Q: What does PBEsol at r2SCAN's lattice give for F on O's site next to a vacancy of N in Si2N2O [Cmc21] (charge -1, C1 symmetry)?
A: The length of the defect's F-Si bond is 1.691 Å.